DFT results

Crystal	Space group	Theory	Result
In$_{12}$ScY$_3$	P4/mmm	r²SCAN	zz component of the Sc electric-field-gradient tensor in its principal axis system -0.57 ×10²¹ V/m²; electric field gradient asymmetry η at the scandium nucleus 0.00; unsigned quadrupole coupling constant (QCC) of Sc 3.01 MHz; highest Sc NQR frequency 0.644 MHz
GeLuPt	Pnma	r²SCAN	zz component of the Lu electric-field-gradient tensor in its principal axis system 1.58 ×10²¹ V/m²; electric field gradient asymmetry η at the lutetium nucleus 0.29; unsigned quadrupole coupling constant (QCC) of Lu 134 MHz; highest Lu NQR frequency 28.4 MHz; zz component of the Ge electric-field-gradient tensor in its principal axis system 6.73 ×10²¹ V/m²; electric field gradient asymmetry η at the germanium nucleus 0.20
CaIn$_2$Mg$_2$Sr	P$\bar{3}$m1	r²SCAN	zz component of the In electric-field-gradient tensor in its principal axis system 14.3 ×10²¹ V/m²; electric field gradient asymmetry η at the indium nucleus 0.00; unsigned quadrupole coupling constant (QCC) of In 266 MHz; highest In NQR frequency 44.4 MHz
Ca$_2$La$_3$Ni$_2$	C2/m	r²SCAN	zz component of the Ca electric-field-gradient tensor in its principal axis system 2.72 ×10²¹ V/m²; electric field gradient asymmetry η at the calcium nucleus 0.31; unsigned quadrupole coupling constant (QCC) of Ca 2.68 MHz; highest Ca NQR frequency 0.570 MHz; zz component of the Ni electric-field-gradient tensor in its principal axis system -2.93 ×10²¹ V/m²; electric field gradient asymmetry η at the nickel nucleus 0.79
BaGa$_6$Pd$_4$	P$\bar{6}$m2	r²SCAN	zz component of the Ba electric-field-gradient tensor in its principal axis system -5.01 ×10²¹ V/m²; electric field gradient asymmetry η at the barium nucleus 0.00; unsigned quadrupole coupling constant (QCC) of Ba 28.6 MHz; highest Ba NQR frequency 14.3 MHz
ruthenium monosilicide	Pnma	r²SCAN	zz component of the Ru electric-field-gradient tensor in its principal axis system 5.91 ×10²¹ V/m²; electric field gradient asymmetry η at the ruthenium nucleus 0.62; unsigned quadrupole coupling constant (QCC) of Ru 65.7 MHz; highest Ru NQR frequency 18.5 MHz; zz component of the Si electric-field-gradient tensor in its principal axis system -3.58 ×10²¹ V/m²; electric field gradient asymmetry η at the silicon nucleus 0.93
Al$_2$Ca$_2$Cu$_3$	C2/m	r²SCAN	zz component of the Ca electric-field-gradient tensor in its principal axis system -2.80 ×10²¹ V/m²; electric field gradient asymmetry η at the calcium nucleus 0.83; unsigned quadrupole coupling constant (QCC) of Ca 2.76 MHz; highest Ca NQR frequency 0.548 MHz; zz component of the Al electric-field-gradient tensor in its principal axis system 1.85 ×10²¹ V/m²; electric field gradient asymmetry η at the aluminum nucleus 0.76
YZr2Ru3	P4/mmm	r²SCAN	zz component of the Y electric-field-gradient tensor in its principal axis system -2.32 ×10²¹ V/m²; electric field gradient asymmetry η at the yttrium nucleus 0.00; zz component of the Zr electric-field-gradient tensor in its principal axis system 0.49 ×10²¹ V/m²; electric field gradient asymmetry η at the zirconium nucleus 0.00; unsigned quadrupole coupling constant (QCC) of Zr 2.07 MHz; highest Zr NQR frequency 0.620 MHz
BMnW	Pnma	r²SCAN	zz component of the W electric-field-gradient tensor in its principal axis system -5.09 ×10²¹ V/m²; electric field gradient asymmetry η at the tungsten nucleus 0.27; zz component of the Mn electric-field-gradient tensor in its principal axis system 1.39 ×10²¹ V/m²; electric field gradient asymmetry η at the manganese nucleus 0.67; unsigned quadrupole coupling constant (QCC) of Mn 11.1 MHz; highest Mn NQR frequency 3.11 MHz
Sr2LaRhO6	P21/c	r²SCAN	zz component of the Sr electric-field-gradient tensor in its principal axis system -4.60 ×10²¹ V/m²; electric field gradient asymmetry η at the strontium nucleus 0.25; unsigned quadrupole coupling constant (QCC) of Sr 33.9 MHz; highest Sr NQR frequency 5.62 MHz; zz component of the La electric-field-gradient tensor in its principal axis system 3.01 ×10²¹ V/m²; electric field gradient asymmetry η at the lanthanum nucleus 0.51
Hf5NbIn2	I4/mmm	r²SCAN	zz component of the Nb electric-field-gradient tensor in its principal axis system -7.98 ×10²¹ V/m²; electric field gradient asymmetry η at the niobium nucleus 0.00; unsigned quadrupole coupling constant (QCC) of Nb 61.7 MHz; highest Nb NQR frequency 10.3 MHz; zz component of the In electric-field-gradient tensor in its principal axis system -12.7 ×10²¹ V/m²; electric field gradient asymmetry η at the indium nucleus 0.00
Ca2MgZn	P4/mmm	r²SCAN	zz component of the Ca electric-field-gradient tensor in its principal axis system 0.06 ×10²¹ V/m²; electric field gradient asymmetry η at the calcium nucleus 0.00; unsigned quadrupole coupling constant (QCC) of Ca 0.063 MHz; highest Ca NQR frequency 0.013 MHz; zz component of the Mg electric-field-gradient tensor in its principal axis system -0.22 ×10²¹ V/m²; electric field gradient asymmetry η at the magnesium nucleus 0.00